[r2SCAN meta-GGA] amorphous InGaZnO4 quenched at 3 K/ps, Zn atom (bonded to 4 O; 3.79 Å from the defect) at an O vacancy (charge +2; the missing O was bonded to 3 Ga; nearest metals Ga at 1.7 Å, Ga at 2.1 Å, Ga at 2.7 Å, Ga at 2.7 Å and In at 3.3 Å) (remark: such values missed their lab check; a learned potential made the glass; includes a lasting rearrangement of the glass): electric quadrupole interaction constant C_Q(⁶⁷Zn) = 14.1 MHz, asymmetry parameter η of the electric field gradient tensor = 0.58